Computed values

adsorbed N₂ on the clean (001) surface of C54-TiSi₂, 0.64 intact molecules per nm² by rev-vdW-DF2 (remark: may include a relaxation of the slab itself; the thin slab distorts; the surface is metastable, as it has a lower form; a bond of the surface opens) -> shortest N(adsorbate)-Ti(surface) bond length 2.05 Å
HNEtMe adsorbed on bare TiN(100), 0.86 intact molecules per nm² by rev-vdW-DF2 -> shortest N(adsorbate)-Ti(surface) bond length 2.37 Å
NF3 adsorbed on bare rutile TiO2(110), coverage 0.87 per nm², intact by r2SCAN+rVV10 -> shortest N(adsorbate)-Ti(surface) bond length 2.55 Å, largest change in F-N bond length on adsorption -0.018 Å
Me2NH/Ti(0001) (clean surface), 0.84 intact molecules per nm² by vdW-DF2 -> shortest N(adsorbate)-Ti(surface) bond length 2.31 Å